Compound & System & Functional & Remark & Bond length C-H [Å] & Bond length C-O [Å] & Bond length C-C [Å] & Height above the adsorbate-free surface's top heavy atom [Å] \\
\hline
hydroxylated α-cristobalite SiO$_2$(101) (single silanols, 4.9 OH/nm²) & C atom (in C6H15O3Si; bonded to 2 H, O and C; one of 3 alike) of the adsorbed product of the step O-H* + Si(OEt)4 → O-Si(OEt)3* + EtOH, areal coverage of 0.61 per square nanometer & r²SCAN+rVV10 & the product may have lower forms & 1.09 & 1.44 & 1.51 & 1.8 \\